Calculated properties

[HSE06+D3] C6H16Al2Cl4N2 (space group P-1), -1% uniaxial strain along [010]: calculated smallest valence-to-conduction band gap at the same k-point = 7.235 eV
[r2SCANh] chalcopyrite CuBSe2, (100) in-plane biaxial strain of +1%: calculated smallest valence-to-conduction band gap at the same k-point = 2.386 eV, median optical transition energy = 5.732 eV